[r²SCAN ΔSCF] a-InGaO (In:Ga = 1:5), O atom (neighbours Ga at 1.78 Å (which has 5 O), Ga at 1.78 Å (4 O); 3.88 Å from the defect) at an O vacancy (charge 0; the missing O was bonded to 2 In and 2 Ga; nearest metals Ga at 1.0 Å, Ga at 2.2 Å, In at 2.2 Å, In at 2.8 Å and Ga at 3.2 Å) (remark: not checked against measurements; a learned potential made the glass): O 1s core-level binding energy shift relative to the O average in the defect-free film = -0.79 eV
[r²SCAN ΔSCF on r²SCAN+rVV10 geometries] clean TiN(100), O atom (in OS; bonded to S, and to Ti of the surface) of reacted SOCl2 (split into OS (on Ti) and 2 × Cl (on Ti)), areal coverage of 0.86 per square nanometer (remark: not checked against measurements; other products may be lower): O 1s BE shift (after adding the work function of the surface without adsorbates, reference: O attached to S in SOCl2 vapor) = -5.89 eV, O 1s BE shift, initial-state part (adsorbate-free surface WF added, reference: O bonded to S in gas-phase SOCl2) = -2.66 eV, electronic relaxation part of the work-function-corrected oxygen 1s XPS shift vs. O attached to S in SOCl2 vapour (Φ of the adsorbate-free surface added) = -3.23 eV
[HSE06 ΔSCF on r²SCAN geometries] amorphous In-Ga-Zn-O (In:Ga:Zn = 10:1:1), O atom (neighbours Ga at 1.89 Å (which has 4 O), In at 2.19 Å (5 O), In at 2.20 Å (5 O), In at 2.51 Å (6 O)), pristine, quenched model 5 (remark: not checked against measurements; a learned potential made the glass): O 1s core-level binding energy shift relative to the O average in the defect-free film = 0.29 eV
[HSE06 ΔSCF] amorphous Al2O3 on amorphous SiO2, O atom (bonded to 2 Si at 1.62 to 1.63 Å with an angle of 136°; 4.8 Å from the defect's centre; 2.6 Å into the amorphous SiO2 from the interface) at an O vacancy (charge 0; 4.8 Å into the amorphous SiO2 from the interface) in a stack (remark: atoms' shifts narrowly missed their lab check; one small model of the interface): O 1s core-level shift relative to the same atom in the defect-free structure = -0.06 eV
[PBEsol ΔSCF on r²SCAN geometries] beta-Ga2O3 [C2/m], S on O's site next to Zn on Ga's site, charge +3, on the Ga site with 6 O at 1.94 to 2.08 Å and the O site with 4 Ga at 1.87 to 2.07 Å, atom: O with 1 S at 1.59 Å and 1 Ga at 1.93 Å, 1.6 Å from the defect (remark: such values missed their lab check): O 1s BE shift referenced to the same crystallographic site in the pristine host = 2.74 eV, ΔEB(O 1s) relative to the perfect-crystal O site average = 2.52 eV
[HSE06 ΔSCF] GaN with SiO2 films on its polar faces, O atom (bonded to 2 Si at 1.72 to 1.80 Å and 1 Ga at 1.96 Å; 0.8 Å from the defect's centre; 1.4 Å into the amorphous SiO2 from the interface at the N face (000-1) of GaN) at an O vacancy (charge +2; 1.7 Å into the amorphous SiO2 from the interface at the N face (000-1) of GaN) in a stack (remark: atoms' shifts narrowly missed their lab check; one small model of the interface; atoms move off their sites): EB − ⟨EB⟩ for O 1s (average taken inside the amorphous SiO2 without the defect) = 2.43 eV
[LAK ΔSCF on r²SCAN geometries] amorphous In-Ga-Zn oxide (In:Ga:Zn = 4:1:1), O atom (neighbours In at 2.18 Å (which has 5 O), In at 2.26 Å (5 O), In at 2.31 Å (6 O), In at 2.35 Å (5 O); 2.15 Å from the defect) at an O vacancy (charge +2; the missing O was bonded to 2 In and 1 Zn; nearest metals Zn at 1.9 Å, In at 1.9 Å, In at 2.3 Å, In at 3.1 Å and In at 3.2 Å) (remark: not checked against measurements; a learned potential made the glass; without the cell's charged background, about 0.2 eV higher per unit of positive charge): O 1s core-level binding energy shift relative to the O average in the defect-free film = -0.16 eV
[r²SCAN ΔSCF on r²SCAN+rVV10 geometries] Si(100)-(2×1), with one OH and one H on each dimer, and every OH on the same side of the row, O atom (in a molecule with no bond to the surface; bonded to C and Si; accepting 2 H bonds from O) of intact adsorbed SiMe3(OEt), coverage 0.85 per nm² (remark: not checked against measurements; the surface is metastable, as it has a lower form): core-level O 1s binding-energy shift (relative to O bonded to C and Si in gaseous SiMe3(OEt)) = 0.14 eV, initial-state part of the O 1s shift (relative to O bonded to C and Si in gaseous SiMe3(OEt)) = 1.56 eV, final-state (screening) part of the O 1s shift (relative to O bonded to C and Si in gaseous SiMe3(OEt)) = -1.42 eV
[r²SCAN ΔSCF on HSE06 geometries] amorphous InGaZnO4 capped with amorphous Al2O3, O atom (bonded to 3 Al at 1.77 to 2.00 Å; 2.2 Å from the defect's centre; 5.4 Å into the amorphous Al2O3 from the other interface) at an O vacancy (charge +2; 5.1 Å into the amorphous Al2O3 from the interface) in a stack (remark: atoms' shifts narrowly missed their lab check; one small model of the interface; includes a wider rearrangement of the stack): EB − ⟨EB⟩ for O 1s (average taken inside the amorphous Al2O3 without the defect) = 1.11 eV
[r²SCAN ΔSCF] amorphous In-Ga-Zn oxide (In:Ga:Zn = 3:2:1), O atom (neighbours Zn at 2.02 Å (which has 4 O), Zn at 2.08 Å (4 O), In at 2.13 Å (5 O), In at 2.44 Å (6 O), In at 2.45 Å (5 O); 2.45 Å from the defect) at interstitial H (charge -1; as H on metal; nearest metals In at 1.9 Å, In at 1.9 Å, Zn at 2.3 Å, In at 2.7 Å and Ga at 3.3 Å) (remark: not checked against measurements; a learned potential made the glass; usually not the lowest form at this charge; without the cell's charged background, about 0.2 eV higher per unit of positive charge): O 1s core-level binding energy shift relative to the O average in the defect-free film = -0.44 eV
[LAK ΔSCF on r²SCAN geometries] amorphous In-Ga-Zn-O (In:Ga:Zn = 1:4:1), O atom (neighbours Ga at 1.80 Å (which has 4 O), Ga at 1.83 Å (4 O); 2.56 Å from the defect) at interstitial H (charge -1; as H on metal; nearest metals Ga at 1.7 Å, Zn at 1.9 Å, Ga at 2.5 Å, Ga at 2.6 Å and Ga at 3.2 Å) (remark: not checked against measurements; a learned potential made the glass; usually not the lowest form at this charge; without the cell's charged background, about 0.2 eV higher per unit of positive charge): O 1s core-level binding energy shift relative to the O average in the defect-free film = -0.69 eV
[PBEsol ΔSCF on HSE06 geometries] amorphous Al2O3 capped with amorphous ZrO2, O atom (bonded to 3 Zr at 2.04 to 2.23 Å; 2.0 Å from the defect's centre; 1.0 Å into the amorphous ZrO2 from the interface) at an O vacancy (charge +2; 1.8 Å into the amorphous ZrO2 from the interface) in a stack (remark: atoms' shifts narrowly missed their lab check; one small model of the interface; includes a wider rearrangement of the stack): O 1s core-level shift relative to the same atom in the defect-free structure = 0.63 eV, initial-state O 1s binding energy shift relative to the same atom in the defect-free structure = 0.57 eV, contribution of final-state screening to the oxygen 1s XPS shift compared with the same atom without the defect = 0.06 eV
[LAK ΔSCF on r²SCAN geometries] amorphous In-Zn oxide (In:Zn = 1:5), O atom (of a hydroxyl; neighbours Zn at 1.97 Å (which has 4 O), Zn at 2.09 Å (4 O), Zn at 2.22 Å (5 O); H at 0.993 Å; 0.99 Å from the defect) at interstitial H (charge +1; as a hydroxyl; nearest metals Zn at 2.3 Å, Zn at 2.4 Å, Zn at 2.5 Å, Zn at 2.5 Å and Zn at 2.8 Å) (remark: a learned potential made the glass; without the cell's charged background, about 0.2 eV higher per unit of positive charge): O 1s core-level binding energy shift relative to the O average in the defect-free film = 1.60 eV
[LAK ΔSCF on r²SCAN geometries] amorphous Ga-Zn oxide (Ga:Zn = 2:1), O atom (of a hydroxyl; neighbours Zn at 1.85 Å (which has 4 O), Zn at 1.95 Å (3 O); H at 0.988 Å; 0.99 Å from the defect) at interstitial H (charge -1; as a hydroxyl; nearest metals Zn at 2.3 Å, Ga at 2.4 Å, Ga at 2.5 Å, Zn at 2.6 Å and Ga at 3.3 Å) (remark: a learned potential made the glass; it may ionize in a larger cell; metals trap two of the electrons; without the cell's charged background, about 0.2 eV higher per unit of positive charge): O 1s core-level binding energy shift relative to the O average in the defect-free film = -0.02 eV
[r²SCAN ΔSCF on HSE06 geometries] SiO2-covered Si(001), O atom (bonded to 1 Si at 1.59 Å and 1 Sb at 1.92 Å with an angle of 170°; bonded to the added Sb; 3.8 Å into the amorphous SiO2 from the interface) at a Si dangling bond (backed by three O) with Sb in place of the Si (charge 0; 3.0 Å into the amorphous SiO2 from the interface) in a stack (remark: atoms' shifts narrowly missed their lab check; one small model of the interface): O 1s core-level shift relative to the same atom in the defect-free structure = -0.93 eV
[r²SCAN ΔSCF on r²SCAN+rVV10 geometries] hydroxyl-terminated hexagonal La2O3(0001) with a surface OH density of 10.0 nm⁻², surface O atom (bonded to 3 La, and to Si of the adsorbate; 0.1 Å below the adsorbate-free surface's top heavy atom) beside reacted SiMe3Cl (split into C3H9Si (on O) and Cl (on La)), areal coverage of 0.83 per square nanometer (remark: its lab check passed, but had no case like this; one of several forms of this termination; the surface is metastable, as it has a lower form; the substrate's O line converged slowly; other products may be lower; a little less sure, as it converged slowly): XPS chemical shift of O 1s from the substrate component = 1.69 eV, ΔBE_final(O 1s) vs. substrate peak = 0.89 eV
[HSE06 ΔSCF on r²SCAN geometries] B1 MgO, Cu-on-Mg substitution, charge -1, atom: O with 5 Mg at 2.00 to 2.08 Å and 1 Cu at 2.23 Å, 2.2 Å from the defect (remark: such values missed their lab check): O 1s core-level shift (CLS) referenced to the ideal bulk crystal = -0.82 eV
[HSE06 ΔSCF on r²SCAN+rVV10 geometries] (1-102) face of alpha-phase Al2O3, hydroxylated to 4.1 terminally bound and 4.1 bridge-bonded OH per nm², O atom (bonded to C, and to Al of the surface; accepting an H bond from O) of intact adsorbed acetic acid, areal coverage of 0.82 per square nanometer (remark: not checked against measurements; a bond of the surface opens): ΔBE(O 1s) vs. O bonded to C in AcOH(g) = -1.79 eV
[PBEsol ΔSCF on HSE06 geometries] HfO2/SiO2 on Si(001), O atom (bonded to 1 Si at 1.66 Å and 2 Hf at 2.11 to 2.28 Å; 4.7 Å from the defect's centre; 0.4 Å into the amorphous SiO2 from the SiO2/HfO2 interface nearest the channel's upper face) at an O vacancy (charge 0; 0.5 Å into the amorphous SiO2 from the SiO2/HfO2 interface nearest the channel's upper face) in a stack (remark: atoms' shifts narrowly missed their lab check; one small model of the interface; a final state kept from drawing electrons into an empty level; without the defect, a final state kept from drawing electrons into an empty level): O 1s core-level shift relative to the same atom in the defect-free structure = 1.13 eV, initial-state O 1s binding energy shift relative to the same atom in the defect-free structure = 1.23 eV, contribution of final-state screening to the oxygen 1s XPS shift compared with the same atom without the defect = -0.10 eV
[r²SCAN ΔSCF on HSE06 geometries] amorphous In3GaZn2O8 capped with amorphous HfO2, O atom (bonded to 2 Hf at 2.00 to 2.06 Å and 1 Zn at 2.01 Å; 1.0 Å from the defect's centre; 0.9 Å into the amorphous HfO2 from the interface) at an O vacancy (charge +2; 0.1 Å into the amorphous HfO2 from the interface) in a stack (remark: atoms' shifts narrowly missed their lab check; one small model of the interface; includes a wider rearrangement of the stack; atoms move off their sites): O 1s core-level shift relative to the same atom in the defect-free structure = 0.88 eV
[HSE06 ΔSCF] orthorhombic Hf0.5Zr0.5O2(100) film on an amorphous SiO2 substrate, O atom (bonded to 1 H at 0.98 Å, 1 Si at 1.82 Å and 1 Hf at 2.20 Å; bonded to the added H; 0.6 Å into the amorphous SiO2 from the interface) at an O vacancy with added H (charge +3; 1.4 Å into the amorphous SiO2 from the interface) in a stack (remark: atoms' shifts narrowly missed their lab check; one small model of the interface; the alloy is an ordered stand-in; includes a wider rearrangement of the stack; atoms move off their sites; the passivant doesn't stay bonded at the defect; includes this model's interface dipole): O 1s core-level shift from the average line within undefected orthorhombic-phase Hf0.5Zr0.5O2 = 2.61 eV
[HSE06 ΔSCF on r²SCAN geometries] low-density amorphous structure of InGaZnO4 at 5.53 grams per cubic centimetre, O atom (neighbours Ga at 1.80 Å (which has 4 O), In at 2.13 Å (5 O), In at 2.20 Å (5 O); 2.74 Å from the defect) at an O vacancy (charge 0; the missing O was bonded to 2 In and 2 Ga; nearest metals Ga at 1.8 Å, In at 1.9 Å, Ga at 2.4 Å, In at 2.6 Å and Ga at 3.4 Å) (remark: not checked against measurements; a learned potential made the glass): O 1s core-level binding energy shift relative to the O average in the defect-free film = 0.31 eV
[r²SCAN ΔSCF] zircon-type ZrSiO4, pair made of a La-on-Zr substitution and a P-on-Si substitution, charge 0, atom: O with 1 P at 1.53 Å, 1 Zr at 2.26 Å and 1 La at 2.51 Å, 1.5 Å from the defect (remark: such values missed their lab check): O 1s core-level shift (CLS) referenced to the ideal bulk crystal = 0.87 eV, initial-state contribution to the O 1s core-level shift relative to the perfect crystal = 0.60 eV, final-state contribution to the O 1s core-level shift relative to the perfect crystal = 0.27 eV
[PBEsol ΔSCF on HSE06+D3(BJ) geometries] amorphous HfO2 on monolayer MoS2, O atom (bonded to 4 Hf at 2.06 to 2.44 Å; 4.2 Å from the defect's centre; 4.0 Å into the amorphous HfO2 from the other interface) at an O vacancy (charge +2; 6.1 Å into the amorphous HfO2 from the interface) in a stack (remark: atoms' shifts narrowly missed their lab check; one small model of the interface; includes a wider rearrangement of the stack): O 1s core-level shift relative to the same atom in the defect-free structure = 0.81 eV, initial-state O 1s binding energy shift relative to the same atom in the defect-free structure = 0.89 eV, contribution of final-state screening to the oxygen 1s XPS shift compared with the same atom without the defect = -0.08 eV
[r²SCAN ΔSCF] orthorhombic Hf0.5Zr0.5O2 between TiN(111) electrodes with 5.6 more O per nm², O atom (bonded to 2 Hf at 2.11 to 2.33 Å, 1 Zr at 2.21 Å and 1 La at 2.36 Å; bonded to the added La; 4.1 Å into the orthorhombic Hf0.5Zr0.5O2 from the electrode's outer plane that the polarization points away from) at La on Zr's site (2.9 Å into the orthorhombic Hf0.5Zr0.5O2 from the electrode's outer plane that the polarization points away from) in a stack (remark: atoms' shifts narrowly missed their lab check; one small model of the interface; the oxide has a head-to-head domain wall; the shift's zero is unsure by a few tenths of an eV): ΔEB(O 1s) relative to the mean defect-free o-Hf0.5Zr0.5O2 line at 3–5.5 Å from the metal = -0.45 eV
[PBEsol ΔSCF on r²SCAN geometries] zircon-type HfSiO4, pair made of a F-on-O substitution and a vacancy on the Hf sublattice, charge -3, atom: O with 1 Si at 1.58 Å and 1 Hf at 2.05 Å, 2.2 Å from the defect (remark: such values missed their lab check): O 1s core-level shift (CLS) referenced to the ideal bulk crystal = -2.11 eV
[r²SCAN ΔSCF] amorphous In-Ga-Zn-O (In:Ga:Zn = 1:3:6), O atom (neighbours Ga at 1.84 Å (which has 4 O), Zn at 1.87 Å (4 O), Ga at 1.95 Å (3 O); 3.39 Å from the defect) at an O vacancy holding one H (charge -1; as H on metal; the missing O was bonded to 1 Ga and 3 Zn; nearest metals Zn at 1.9 Å, Zn at 2.0 Å, Ga at 2.1 Å, Zn at 2.7 Å and Ga at 2.8 Å) (remark: not checked against measurements; a learned potential made the glass; metals trap two of the electrons, and in HSE06 such forms are almost never as stable as charge +1; without the cell's charged background, about 0.2 eV higher per unit of positive charge): O 1s core-level binding energy shift relative to the O average in the defect-free film = -0.11 eV
[r²SCAN ΔSCF] monoclinic ZrO2, pair made of an Al-on-Zr substitution and a Ca-on-Zr substitution, charge -3, atom: O with 1 Al at 1.83 Å, 1 Zr at 2.02 Å and 1 Ca at 2.33 Å, 1.8 Å from the defect (remark: such values missed their lab check): O 1s BE shift referenced to the same crystallographic site in the pristine host = -1.22 eV, ΔEB(O 1s) relative to the perfect-crystal O site average = -1.45 eV, initial-state contribution to the O 1s core-level shift relative to the same site in the perfect crystal = -1.46 eV, ΔEB(O 1s) due to final-state effects (vs. the same site in the pristine host) = 0.24 eV
[HSE06 ΔSCF on r²SCAN geometries] amorphous In-Ga-Zn oxide (In:Ga:Zn = 2:1:1), O atom (of those within 4 Å) whose 1s level changes most at interstitial H (charge -1) (remark: not checked against measurements; a learned potential made the glass; without the cell's charged background, about 0.2 eV higher per unit of positive charge; some sites aren't minima in HSE06; some sites include a lasting rearrangement of the glass; most sites probably have a lower form): mean O 1s binding energy of the 4 sites bound to 1 In, 1 Ga and 1 Zn minus that of all O atoms in the defect-free film = -0.35 eV
[LAK ΔSCF on r²SCAN geometries] a-InGaO (In:Ga = 1:2), O atom (neighbours Ga at 1.84 Å (which has 4 O), Ga at 1.87 Å (5 O), Ga at 1.89 Å (6 O)), pristine, quenched model 6 (remark: not checked against measurements; a learned potential made the glass): O 1s core-level binding energy shift relative to the O average in the defect-free film = -0.51 eV
[r²SCAN ΔSCF on r²SCAN+rVV10 geometries] bare, unpassivated (001) surface of the monoclinic polymorph of HfO2, O atom (bonded to C and Al, and to Hf of the surface) of intact adsorbed AlMe2(OiPr), areal coverage of 0.95 per square nanometer (remark: not checked against measurements; the surface is metastable, as it has a lower form; at best metastable, as a reacted form is lower; a bond of the surface opens): O 1s core-level shift with respect to O bound to C and Al in gaseous dimethylaluminum isopropoxide = 0.76 eV, initial-state part of the O 1s shift (relative to O bonded to C and Al in gaseous AlMe2(OiPr)) = 2.23 eV, final-state (screening) part of the O 1s shift (relative to O bonded to C and Al in gaseous AlMe2(OiPr)) = -1.47 eV
[r²SCAN ΔSCF] amorphous In2O3, O atom (neighbours In at 2.15 Å (which has 6 O), In at 2.16 Å (5 O), In at 2.19 Å (5 O), In at 2.33 Å (4 O); 2.47 Å from the defect) at an O vacancy holding two H (charge 0; as two H on metals; the missing O was bonded to 4 In; nearest metals In at 2.0 Å, In at 2.2 Å, In at 2.3 Å, In at 2.4 Å and In at 3.3 Å) (remark: not checked against measurements; a learned potential made the glass): O 1s core-level binding energy shift relative to the O average in the defect-free film = 0.00 eV